(0001) C40 TaSi₂ surface, 11.0 Å slab
functional: GGA-PBE
surface energy: 2.36 J/m2

In₂GaAl₃N₆ in Cm, Zn_In center (site 1 of 2), on 1 of 6 sublattice sites
functional: SevenNet-0 (machine-learned potential)
substitution energy: 0.25 eV